When SiCl3N(C(CH3)(NCH3))(CH3) adsorbed on Si-terminated MnP-type RhSi(011) (axes b < a < c) is calculated with detailed balance with unit sticking on rev-vdW-DF2 (remark: this method missed its lab check on binding energies; a lower, chelated state may have been missed), the log10 of the rate constant for desorption in s⁻¹ at 200 °C is 6.6, the log10 of the rate constant for desorption in s⁻¹ at 300 °C is 8.8 and the log10 of the rate constant for desorption in s⁻¹ at 400 °C is 10.4.
When the etch step (*O)3SiF + HBr(g) → (*O)2SiBrF + *OH (HBr breaking the Si-O back bond) on a-SiO₂ (4.1 OH/nm²) (Si site, starting coordination 1 F (1.56 Å) + 3 O (1.61, 1.62, 1.63 Å), rupture of the 1.63 Å bond, lateral cell area 1.45 nm²) is calculated with HSE06-D3(BJ)//r2SCAN+rVV10 (remark: r2SCAN+rVV10 missed its lab check on barriers; one patch of a glass that a learned potential made; one site of one small amorphous model; the surface is metastable, as it has a lower form), the reaction barrier measured from the adsorbed initial state is 1.31 eV, the E_TS (relative to separated reactants) is 0.72 eV and the reverse activation energy is 1.64 eV.